First-principles data

formula	symmetry	functional	result	lab value
HgZnCd2S4	Amm2	PBEsol	density ρ 5.471 g/cm^3; ⟨d_NN⟩ 2.430 Å; a-axis length 4.039 Å; lattice parameter b 8.110 Å; c lattice constant 11.47 Å; average distance d_avg from Zn to the 4 nearest atoms 2.370 Å	-
Zr5ScFe4Cu2	I4/mmm	r2SCAN	density ρ 7.297 g/cm^3; ⟨d_NN⟩ 2.727 Å; a-axis length 4.448 Å; c lattice constant 19.59 Å; average distance d_avg from Sc to the 13 nearest atoms 2.902 Å; average distance d_avg from Zr to the 13 nearest atoms 2.910 Å	-
Ba3SrIn2Ga2O10	P1, triclinic	PBEsol	density ρ 6.186 g/cm^3; ⟨d_NN⟩ 2.101 Å; a-axis length 5.870 Å; lattice parameter b 6.097 Å; c lattice constant 8.778 Å; average distance d_avg from Ba to the 9 nearest atoms 2.874 Å	-
Na3PS4	Pmn21	HSE06	density ρ 1.825 g/cm^3; ⟨d_NN⟩ 2.293 Å; a-axis length 8.422 Å; lattice parameter b 7.279 Å; c lattice constant 6.773 Å; average distance d_avg from P to the 4 nearest atoms 2.039 Å	Na3PS4 (cubic, I-43m): density 2.2 g/cm³ (approximate value)
HfTiZr2O2	Pm, monoclinic	r2SCAN	density ρ 8.173 g/cm^3; ⟨d_NN⟩ 2.245 Å; average distance d_avg from Hf to the 3 nearest atoms 2.267 Å; average distance d_avg from Ti to the 3 nearest atoms 2.201 Å	-
TiCu5Ag3	Imm2, orthorhombic	r2SCAN	density ρ 9.033 g/cm^3; ⟨d_NN⟩ 2.575 Å; a-axis length 3.379 Å; lattice parameter b 8.501 Å; c lattice constant 8.823 Å; average distance d_avg from Cu to the 12 nearest atoms 2.718 Å	-
Cs2Cd2Br5Cl	I4/mmm, tetragonal	r2SCAN	density ρ 4.622 g/cm^3; ⟨d_NN⟩ 2.952 Å; a-axis length 7.843 Å; c lattice constant 10.81 Å; average distance d_avg from Cl to the 2 nearest atoms 2.639 Å; average distance d_avg from Br to the 2 nearest atoms 2.772 Å	-
NiPtAg4Cu10	Pm	r2SCAN	density ρ 10.37 g/cm^3; ⟨d_NN⟩ 2.563 Å; a-axis length 4.592 Å; lattice parameter b 2.693 Å; c lattice constant 17.15 Å; β (conventional cell) 94.48 deg	-
Ni6Ag2CoCu3Sn4	Cm, monoclinic	PBEsol	density ρ 9.851 g/cm^3; ⟨d_NN⟩ 2.585 Å; a-axis length 9.487 Å; lattice parameter b 8.604 Å; c lattice constant 7.124 Å; β (conventional cell) 131.5 deg	-
HfZrMo4O16	C2, monoclinic	HSE06	density ρ 5.285 g/cm^3; ⟨d_NN⟩ 1.818 Å; a-axis length 11.36 Å; lattice parameter b 7.985 Å; c lattice constant 7.455 Å; β (conventional cell) 122.3 deg	-
Al10As8BiP	P-4, tetragonal	HSE06	density ρ 3.942 g/cm^3; ⟨d_NN⟩ 2.455 Å; a-axis length 9.040 Å; c lattice constant 5.718 Å; average distance d_avg from Bi to the 4 nearest atoms 2.655 Å; average distance d_avg from P to the 4 nearest atoms 2.410 Å	-
Hf2V2SiGe	Cmcm, orthorhombic	r2SCAN	density ρ 9.609 g/cm^3; ⟨d_NN⟩ 2.620 Å; a-axis length 5.206 Å; lattice parameter b 14.27 Å; c lattice constant 5.206 Å; average distance d_avg from Ge to the 9 nearest atoms 2.663 Å	-
Sr2MoW3S12	C2	r2SCAN	density ρ 4.676 g/cm^3; ⟨d_NN⟩ 2.397 Å; a-axis length 14.10 Å; lattice parameter b 10.68 Å; c lattice constant 5.980 Å; β (conventional cell) 107.8 deg	-
Sr4CdInSnSi	Cm	r2SCAN	density ρ 4.447 g/cm^3; ⟨d_NN⟩ 3.108 Å; a-axis length 9.666 Å; lattice parameter b 9.239 Å; c lattice constant 13.04 Å; β (conventional cell) 111.6 deg	-
Cs2Ti2TeSe3	P1, triclinic	HSE06	density ρ 3.915 g/cm^3; ⟨d_NN⟩ 2.816 Å; a-axis length 6.170 Å; lattice parameter b 7.795 Å; c lattice constant 7.804 Å; average distance d_avg from Te to the 2 nearest atoms 2.670 Å	-
ZrNbVGe6	P2, monoclinic	r2SCAN	density ρ 7.620 g/cm^3; ⟨d_NN⟩ 2.638 Å; a-axis length 4.960 Å; lattice parameter b 6.793 Å; c lattice constant 4.988 Å; β (conventional cell) 119.6 deg	-
TaMo2WSe8	Pmm2	r²SCAN+D3(BJ)	density ρ 7.895 g/cm^3; ⟨d_NN⟩ 2.538 Å; a-axis length 3.343 Å; lattice parameter b 12.90 Å; c lattice constant 5.795 Å; average distance d_avg from W to the 6 nearest atoms 2.535 Å	-
BeCdHg2Te4	I-4, tetragonal	r2SCAN	density ρ 6.770 g/cm^3; ⟨d_NN⟩ 2.609 Å; a-axis length 6.336 Å; c lattice constant 12.62 Å; average distance d_avg from Cd to the 4 nearest atoms 2.825 Å; average distance d_avg from Hg to the 4 nearest atoms 2.850 Å	-
K2PtI3Br	Amm2, orthorhombic	PBEsol	density ρ 4.489 g/cm^3; ⟨d_NN⟩ 2.783 Å; a-axis length 4.542 Å; lattice parameter b 10.55 Å; c lattice constant 11.33 Å; mean nearest-neighbour distance of Br 2.470 Å	-
RbLiCuAs	P21/m	PBEsol	density ρ 3.816 g/cm^3; ⟨d_NN⟩ 2.668 Å; a-axis length 6.273 Å; lattice parameter b 4.935 Å; c lattice constant 6.508 Å; β (conventional cell) 94.17 deg	-
ScNi3PtAu	R3m, rhombohedral	r2SCAN	density ρ 12.17 g/cm^3; ⟨d_NN⟩ 2.554 Å; a-axis length 4.834 Å; c lattice constant 12.40 Å; average distance d_avg from Ni to the 6 nearest atoms 2.443 Å; average distance d_avg from Pt to the 6 nearest atoms 2.494 Å	-
CsRbK2Na4Se4	I4mm	HSE06	density ρ 3.146 g/cm^3; ⟨d_NN⟩ 3.109 Å; a-axis length 6.867 Å; c lattice constant 15.77 Å; average distance d_avg from Rb to the 9 nearest atoms 3.606 Å; average distance d_avg from Cs to the 9 nearest atoms 3.648 Å	-
HfZrTi2Nb4Ge4	Amm2, orthorhombic	r2SCAN	density ρ 8.023 g/cm^3; ⟨d_NN⟩ 2.700 Å; c lattice constant 14.62 Å; average distance d_avg from Hf to the 5 nearest atoms 2.741 Å; average distance d_avg from Zr to the 5 nearest atoms 2.744 Å	-
Mn6Fe3CoNi2	Cm, monoclinic	PBEsol	density ρ 9.192 g/cm^3; ⟨d_NN⟩ 2.386 Å; a-axis length 8.895 Å; lattice parameter b 7.301 Å; c lattice constant 4.259 Å; β (conventional cell) 118.4 deg	-